## Ca3CuGa2P3S (R3m)
r²SCAN results
formation energy: -1.19 eV/atom

## Sr10Ca2Ga4Al10O32Te (I-4)
r²SCAN results
formation energy: -3.04 eV/atom

## Rb3TlCu2Nb2O2Te6 (P21)
r²SCAN results
formation energy: -1.07 eV/atom

## Mg3ZnSc8Se16 (R3m)
r2SCAN+rVV10 results
formation energy: -1.78 eV/atom

## HgZn3Te4 (Pmn21)
r2SCAN+rVV10 results
formation energy: -0.43 eV/atom

## NiAu31Tl15GeAs4P28 (Pm)
r²SCAN results
formation energy: -0.17 eV/atom

## Ti3Sn2B4 (P-3m1)
GGA-PBEsol results
formation energy: -0.78 eV/atom

## Ag16In16TeSe16S15 (P1)
HSEsol results
formation energy: -0.53 eV/atom